NiRhTeO6 (P42nm) (at 600 K) was studied in r²SCAN+U, where its frequency below which heat is carried (50%) equals 99 cm-1 and its frequency below which heat is carried (90%) equals 197 cm-1.
Within r²SCAN, Nb3S4 (P6_3/m, hexagonal) is found to have a nearest neighbours (Nb–S) of 2.46 Å.